Calculated properties

reaction Ru(cod)(CO)3* + O* → Ru(cyclo[CCH2CH2CHCHCH2CH2CH])(CO)3* + OH* on Ru(0001), cod: 1,5-cyclooctadiene by r2SCAN+rVV10//rev-vdW-DF2 (remark: the same calculation in rev-vdW-DF2 missed its lab check; a ligand is bound by another atom than usual; only an estimate, as no saddle converged) => activation barrier from the separately adsorbed reactants 2.07 eV
surface reaction N(CH3)2(ads) + N2H4(ads) → HN(CH3)2(ads) + NH2NH(ads) on Mo(111) by optB88-vdW//rev-vdW-DF2 (remark: the same calculation in rev-vdW-DF2 missed its lab check) => activation barrier from the separately adsorbed reactants 0.32 eV